Calculated properties

## amorphous GaZnO_x (Ga/Zn = 5/1), O atom (of those within 4 Å) whose 1s level changes most at an O vacancy (charge 0)
LAK ΔSCF on r2SCAN geometries results
remark: not checked against measurements; a learned potential made the glass
site-averaged O 1s CLS (7 sites, site BE minus mean O BE in the defect-free film): -0.63 eV
O 1s BE shift vs. the defect-free film's O mean (lowest of 7 sites): -1.39 eV
highest O 1s core-level shift among 7 sites, relative to the mean O 1s binding energy of the defect-free film: -0.06 eV
site-to-site variation (1σ) in the O 1s core-level shift across 7 sites: 0.54 eV

## amorphous InGaZnO4, O atom (of those within 4 Å) whose 1s level changes most at an O vacancy holding two H (charge 0)
HSE06 ΔSCF on r2SCAN geometries results
remark: not checked against measurements; a learned potential made the glass; some sites aren't minima in HSE06; some sites include a lasting rearrangement of the glass
site-averaged O 1s CLS (15 sites, site BE minus mean O BE in the defect-free film): -0.15 eV
O 1s BE shift vs. the defect-free film's O mean (lowest of 15 sites): -0.81 eV
highest O 1s core-level shift among 15 sites, relative to the mean O 1s binding energy of the defect-free film: 1.26 eV
site-to-site variation (1σ) in the O 1s core-level shift across 15 sites: 0.59 eV

## SiO<sub>2</sub> (amorphous, 4.1 surface OH per nm²), O atom (in C2F3O2; bonded to C, and to Si of the surface) of the adsorbed product of the step OH* + CF3COOH → O2CCF3* + H2O, adsorbed at a surface density of 0.69 × 10¹⁴ per cm²
PBEsol ΔSCF on r2SCAN+rVV10 geometries results
remark: not checked against measurements; one small patch, and a learned potential made the glass; the surface is metastable, as it has a lower form; the product may have lower forms
ΔBE(O 1s) vs. O bonded to C in CF<sub>3</sub>COOH(g): 0.27 eV

## amorphous InGa<sub>3</sub>Zn<sub>2</sub>O<sub>8</sub> capped with amorphous Al<sub>2</sub>O<sub>3</sub>, O atom (bonded to 3 Al at 1.77 to 2.01 Å; 4.1 Å from the defect's centre; 4.1 Å into the amorphous Al2O3 from the interface) at an O vacancy (charge +2; 5.2 Å into the amorphous Al2O3 from the interface) in a stack
PBEsol ΔSCF on HSE06 geometries results
remark: atoms' shifts narrowly missed their lab check; one small model of the interface; includes this model's interface dipole
E<sub>B</sub> − ⟨E<sub>B</sub>⟩ for O 1s (average taken inside the amorphous InGa<sub>3</sub>Zn<sub>2</sub>O<sub>8</sub> without the defect): 0.62 eV
initial-state contribution to the O 1s core-level shift relative to the mean line position inside defect-free amorphous InGa<sub>3</sub>Zn<sub>2</sub>O<sub>8</sub>: -0.23 eV
O 1s final-state shift, referenced to the mean peak position in the interior of the pristine amorphous InGa<sub>3</sub>Zn<sub>2</sub>O<sub>8</sub>: 0.85 eV

## amorphous In<sub>3</sub>GaZn<sub>2</sub>O<sub>8</sub> capped with amorphous Al<sub>2</sub>O<sub>3</sub>, O atom (bonded to 1 Al at 1.76 Å, 1 Ga at 1.99 Å and 1 In at 2.26 Å; 2.7 Å from the defect's centre; 0.6 Å into the amorphous In3GaZn2O8 from the interface) at an O vacancy (charge 0; 2.8 Å into the amorphous In3GaZn2O8 from the interface) in a stack
HSE06 ΔSCF results
remark: atoms' shifts narrowly missed their lab check; one small model of the interface; includes a wider rearrangement of the stack; not converged with the cell's size
XPS binding-energy shift of O 1s from the same atom's defect-free value: -0.18 eV

## alpha-aluminium oxide, Nb replacing Al, charge +2, atom: O with 1 Nb at 1.89 Å and 3 Al at 1.90 to 2.08 Å, 1.9 Å from the defect
PBEsol ΔSCF on r2SCAN geometries results
remark: such values missed their lab check
O 1s binding energy shift with respect to the pristine bulk: 1.42 eV

## monoclinic zirconium oxide (space group No. 14), complex formed by a H interstitial defect and an O-site vacancy, charge +1, on the O site with 3 Zr at 2.05 to 2.16 Å, atom: O with 4 Zr at 2.14 to 2.33 Å, 2.4 Å from the defect
r2SCAN ΔSCF results
remark: such values missed their lab check; the H fills the vacancy
O 1s XPS chemical shift vs. the equivalent site in the defect-free crystal: 0.40 eV
O 1s BE shift referenced to the mean over O sites in the pristine host: 0.62 eV
initial-state component of the oxygen 1s XPS chemical shift, referenced to the same crystallographic site in the defect-free host: 0.44 eV
screening contribution to the O 1s binding-energy shift with respect to the corresponding site in the pristine crystal: -0.04 eV

## zinc-blende SiGe, complex formed by an O interstitial defect and a F interstitial defect, an ordered alloy, charge -1, atom: O with 1 Si at 1.63 Å and 1 Ge at 1.82 Å, part of the defect
HSE06 ΔSCF on r2SCAN geometries results
remark: such values missed their lab check; one k-point can split like atoms by about 0.3 eV
O 1s core-level binding energy shift relative to interstitial O in charge state 0: -0.45 eV

## amorphous In-Ga-Zn oxide (In:Ga:Zn = 2:1:1), O atom (neighbours Ga at 1.83 Å (which has 4 O), Zn at 2.05 Å (4 O), In at 2.10 Å (6 O), Ga at 2.25 Å (5 O)), defect-free, quenched sample 6
r2SCAN ΔSCF results
remark: not checked against measurements; a learned potential made the glass
core-electron binding energy shift ΔCEBE of O 1s from the O mean in the defect-free film: 0.00 eV

## non-crystalline Si<sub>3</sub>N<sub>4</sub> functionalized with NH<sub>2</sub> at 4.3 groups/nm² and NH at 4.3 groups/nm², O atom (bonded to O, and to N of the surface) of intact adsorbed O3, adsorbed at a surface density of 0.86 × 10¹⁴ per cm²
r2SCAN ΔSCF on r2SCAN+rVV10 geometries results
remark: not checked against measurements; one small patch, and a learned potential made the glass; the surface is metastable, as it has a lower form; at best metastable, as a reacted form is lower; less sure, as electrons probably drifted into a level that the hole pulls down
O 1s binding energy shift relative to O bonded to O in gas-phase O<sub>3</sub>: -4.45 eV
screening contribution to the O 1s binding energy shift vs. O bonded to O in gaseous O<sub>3</sub>: -3.12 eV

## Ru(0001)-(2×2) with 0.25 ML of O in hcp sites, O atom (bonded to S, and to Ru of the surface) of intact adsorbed MeSO3H, adsorbed at a surface density of 0.99 × 10¹⁴ per cm²
RPBE ΔSCF on r2SCAN+rVV10 geometries results
remark: not checked against measurements; at best metastable, as a reacted form is lower
core-level O 1s binding-energy shift (relative to O bonded to S in gaseous MeSO3H, after adding the adsorbate-free surface's work function): -1.29 eV

## monoclinic HfO2(010) between Pt(111) electrodes, O atom (bonded to 3 Hf at 2.04 to 2.08 Å; 3.8 Å into the monoclinic HfO2(010) from the electrode's outer plane) in a stack
PBEsol ΔSCF on r2SCAN geometries results
remark: atoms' shifts narrowly missed their lab check; one small model of the interface; the shift's zero is unsure by a few tenths of an eV
ΔBE(O 1s) vs. the mean in monoclinic HfO<sub>2</sub>(010) at 3–5.5 Å from the metal: -0.29 eV
initial-state contribution to the O 1s core-level shift relative to the mean line position 3 to 5.5 Å from the metal in monoclinic HfO<sub>2</sub>(010): -0.28 eV
core-hole screening contribution to the O 1s binding-energy shift, referenced to the mean line in monoclinic HfO<sub>2</sub>(010) between 3 and 5.5 Å from the metal: -0.01 eV

## amorphous InZnO_x (In/Zn = 1/1), O atom (neighbours Zn at 1.92 Å (which has 4 O), In at 2.15 Å (5 O), In at 2.39 Å (6 O), In at 2.41 Å (6 O)), melt-quench model no. 4, without defects
LAK ΔSCF on r2SCAN geometries results
remark: not checked against measurements; a learned potential made the glass
core-electron binding energy shift ΔCEBE of O 1s from the O mean in the defect-free film: -0.36 eV

## bare Mo(110), O atom (in OH; bonded to H, and to 3 Mo of the surface) of reacted H2O (split into OH (on Mo) and H (on Mo)), coverage 0.89 per nm²
r2SCAN ΔSCF on r2SCAN+rVV10 geometries results
remark: not checked against measurements; other products may be lower
oxygen 1s core-electron binding energy shift (ΔCEBE) from O bonded to 2 H in gaseous H<sub>2</sub>O, after addition of the work function of the surface without adsorbate: -2.88 eV
initial-state O 1s CLS vs O bonded to 2 H in H<sub>2</sub>O(g), after adding Φ of the adsorbate-free surface: 2.08 eV
relaxation contribution to the O 1s chemical shift relative to O bonded to 2 H in the free H<sub>2</sub>O molecule, after addition of the adsorbate-free substrate's work function: -4.96 eV

## glassy Ga<sub>2</sub>O<sub>3</sub>, O atom (neighbours Ga at 1.86 Å (which has 4 O), Ga at 1.91 Å (4 O), Ga at 2.03 Å (5 O); 3.89 Å from the defect) at interstitial H (charge -1; as H on metal; nearest metals Ga at 1.6 Å, Ga at 1.9 Å, Ga at 2.8 Å, Ga at 2.9 Å and Ga at 2.9 Å)
r2SCAN ΔSCF results
remark: not checked against measurements; a learned potential made the glass; usually not the lowest form at this charge; without the cell's charged background, about 0.2 eV higher per unit of positive charge
core-electron binding energy shift ΔCEBE of O 1s from the O mean in the defect-free film: -0.25 eV

## cubic Y2O3 (space group Ia-3), interstitial O, charge 0, atom: O with 1 O at 1.48 Å and 3 Y at 2.21 to 2.43 Å, part of the defect
PBEsol ΔSCF on r2SCAN geometries results
remark: such values missed their lab check
O 1s binding energy shift with respect to the pristine bulk: 2.60 eV